DFT results

We ran DFT-HSE06 on GaS2Tl (C2/c) and found that its magnetic moment per atom is 0.00 Bohr magnetons per atom.